Simulation summary

DFT-PBE gives Ge3Si3N8 [C2] (+0.75% biaxial strain in the (010) plane) an energy relative to the unstrained structure of 0.969 meV/atom and a mean in-plane stress (negative in compression) of 2.279 GPa.